DFT results

[r2SCAN] La-Pd-Cd compound La6Pd13Cd4 in #229: per-atom electron population of the occupied La(5d) states = 2.1, lanthanum 5d band centre (filled states only, Fermi level at zero) = -2.59 eV, per-atom electron population of the occupied La(4f) states = 0.2, lanthanum 4f band centre (filled states only, Fermi level at zero) = -2.62 eV, per-atom electron population of the occupied Pd(4d) states = 9.3, palladium 4d band centre (filled states only, Fermi level at zero) = -3.10 eV
[r2SCAN] RbNa2AgF8 in P-1: per-atom electron population of the occupied Rb(4p) states = 6.0, DOS-weighted average of E − E_VBM over occupied Rb 4p states = -7.45 eV, per-atom electron population of the occupied Ag(4d) states = 8.6, DOS-weighted average of E − E_VBM over occupied Ag 4d states = -4.79 eV, per-atom electron population of the occupied F(2p) states = 5.6, DOS-weighted average of E − E_VBM over occupied F 2p states = -2.30 eV